Calculated properties

formula, system, method, remark, ΔE relative to the wurtzite film [meV per formula unit]
planar-constrained hexagonal h-AlN with 16.7% of the cations replaced by La, "epitaxial constraint: wurtzite-phase (0001), biaxial strain -1%, single quasirandom configuration, Al40La8N48", r2SCAN+rVV10, not checked against measurements, 466.0
planar-constrained hexagonal h-AlN with 8.33% of the cations replaced by Gd, "epitaxial constraint: wurtzite-phase (0001), biaxial strain -3%, single quasirandom configuration, Al44Gd4N48", HSE06 on r2SCAN+rVV10 geometries, not checked against measurements, 634.8
planar-constrained hexagonal h-GaN with 8.33% of the cations replaced by Sc, "epitaxial constraint: wurtzite-phase (0001), biaxial strain 0%, single quasirandom configuration, Ga44Sc4N48", LDA, not checked against measurements, 512.2
planar-constrained hexagonal h-ZnO with 33.3% of the cations replaced by Mg, "epitaxial constraint: wurtzite-phase (0001), biaxial strain +2%, single quasirandom configuration, Zn32Mg16O48", r2SCAN+rVV10, not checked against measurements, 97.6
planar-constrained hexagonal h-Al0.75Sc0.25N with 8.33% of the cations replaced by B, "epitaxial constraint: wurtzite-phase (0001), biaxial strain -1%, single quasirandom configuration, Al32Sc12B4N48", LDA, not checked against measurements, 212.6
planar-constrained hexagonal h-GaN with 16.7% of the cations replaced by Gd, "epitaxial constraint: wurtzite-phase (0001), biaxial strain -2%, single quasirandom configuration, Ga40Gd8N48", r2SCAN, not checked against measurements, 507.4
planar-constrained hexagonal h-Al0.67Sc0.33N with 8.33% of the cations replaced by La, "epitaxial constraint: wurtzite-phase (0001), biaxial strain 0%, single quasirandom configuration, Al28Sc16La4N48", LDA, not checked against measurements, 264.9
planar-constrained hexagonal h-AlN with 33.3% of the cations replaced by In, "epitaxial constraint: wurtzite-phase (0001), biaxial strain +1%, single quasirandom configuration, Al32In16N48", r2SCAN, not checked against measurements, 457.5
planar-constrained hexagonal h-Al0.75Sc0.25N with 16.7% of the cations replaced by La, "epitaxial constraint: wurtzite-phase (0001), biaxial strain +3%, single quasirandom configuration, Al28Sc12La8N48", LDA, not checked against measurements, 146.2
layered hexagonal ZnO with buckling suppressed by constraint, "lattice-matched in plane to wurtzite (0001), biaxially strained by -3%", RPA@r2SCAN on r2SCAN+rVV10 geometries, not checked against measurements, 501.1
layered hexagonal (held flat) AlN with B on 16.7% of the cation sites, "clamped to the wurtzite phase's (0001) plane at +1% biaxial strain, one quasi-random Al40B8N48 cell", LDA, not checked against measurements, 324.7
planar-constrained hexagonal h-ZnO with 16.7% of the cations replaced by Mg, "epitaxial constraint: wurtzite-phase (0001), biaxial strain 0%, single quasirandom configuration, Zn40Mg8O48", r2SCAN, not checked against measurements, 225.6